First-principles data

HSE06 hybrid DFT predicts that SnGeTe3 [P-31m, #162] has a computed Eg of 0.00 eV. HSE06 hybrid DFT predicts that Sr2LuYAl2Ti2O12 [P1, #1] has a computed Eg of 4.91 eV. r2SCAN meta-GGA predicts that CsAs2Cl7 [Pnma] has a computed Eg of 3.28 eV. HSE06 hybrid DFT gives K2C2N8·2H2O [P21/c] a computed Eg of 5.46 eV. HSE06 hybrid DFT gives CuZr2N3 [R3m, #160] a computed Eg of 2.33 eV. r2SCAN+U gives NiHf2O5 [Cc, #9] a computed Eg of 3.85 eV. r2SCAN meta-GGA gives BaGa2TiO6 [R3m] a computed Eg of 2.06 eV. r2SCAN meta-GGA gives Rh2S3 [R-3c] a computed Eg of 0.68 eV. Experimentally, Rh2S3 (orthorhombic, Pbcn) has a band gap of 0.8 eV (thermal gap). r2SCAN meta-GGA gives Bi2Tc2O7 [Ima2, #46] a computed Eg of 1.22 eV. r2SCANh gives LiAgMgSiS4 [Pc, #7] a computed Eg of 3.99 eV. HSE06 hybrid DFT gives Ba3MnIr3O14 [Cm] a computed Eg of 0.00 eV. HSE06 hybrid DFT predicts that Ca2PbTe3 [Immm, #71] has a computed Eg of 2.19 eV. r2SCAN+U+rVV10 gives CrC3O6 [P-1] a computed Eg of 0.08 eV. HSEsol gives BaSb2Te4 [P2_1/c, #14] a computed Eg of 0.83 eV. r2SCAN+U+rVV10 predicts that cubic langbeinite Tl2Mn2(SO4)3 has a computed Eg of 4.26 eV. r2SCAN meta-GGA gives ScRuMoO6 [Cmm2, #35] (spin polarisation off) a computed Eg of 0.00 eV. DD-r2SCANH predicts that C2S [Pc, #7] has a computed Eg of 6.13 eV. GGA-PBEsol predicts that ScFe [I4/mcm] has a computed Eg of 0.00 eV. r2SCAN meta-GGA gives Cr7MnSi16 [P4/mmm, #123] a computed Eg of 0.00 eV. HSE06 with spin-orbit coupling predicts that Th3Pt4Sb4 [P-43m, #215] has a computed Eg of 0.91 eV. r2SCAN meta-GGA predicts that Li2ZnGe [F-43m, #216] has a computed Eg of 0.29 eV. HSE06 hybrid DFT predicts that pyrochlore yttrium hafnate has a computed Eg of 4.80 eV. HSE06 hybrid DFT predicts that TlRuO3 [P-31c, #163] has a computed Eg of 1.21 eV. r2SCANh gives lithium iron fluorosulphate [C2/c, #15] a computed Eg of 3.21 eV.